At the transition-state theory on rev-vdW-DF2//r2SCAN+rVV10 level, the reaction O-H* + MoO2Cl2 → O-MoO2Cl* + HCl at a full inhibitor layer of phenylphosphonic acid (bound by PhPO3H2 + OH* → PC6H6O3* + H2O; 3.4 per nm²) on a-SiO2 with a surface OH coverage of 4.1 per nm² (at a gas pressure of 10 Pa, in a 1.45 nm² simulation cell) (remark: not checked against measurements; a higher saddle may lie on the way; a surface atom is drawn up, over an unknown barrier; an unconfirmed saddle; one patch of a glass that a learned potential made; the slab has a lower form; with estimated vibrations) shows a log10 of the rate constant from the adsorbed state in s⁻¹ at 400 °C of -5.0.

According to transition-state theory on optB88-vdW//r2SCAN+rVV10, the reaction O-[C2H6ClSi]* + HfCl4 → O-HfCl3* + [C2H6ClSi]Cl at a full inhibitor layer of dichlorodimethylsilane (bound by SiMe2Cl2 + H* → SiC2H6Cl* + HCl; 3.3 per nm²), less one molecule per cell, on a-HfO2 with a surface OH coverage of 6.7 per nm² (at a gas pressure of 10 Pa, in a 1.19 nm² simulation cell) (remark: not checked against measurements; an unconfirmed saddle; one patch of a glass that a learned potential made; with estimated vibrations) has a log10 of the rate constant from the adsorbed state in s⁻¹ at 250 °C of -3.5.